Simulation summary

- CoLi3MnNiO6 (C2): GGA-PBEsol (remark: the highest of several in any direction) zone-center LO phonon frequency 622 cm^-1
- B4Tb (P4/mbm): MS2 shear modulus of a randomly oriented polycrystal 154 GPa, polycrystalline Young's modulus E 365 GPa, isotropic transverse contraction ratio 0.181, elastic modulus C11 480 GPa, elastic modulus C12 81.2 GPa, elastic modulus C13 34.4 GPa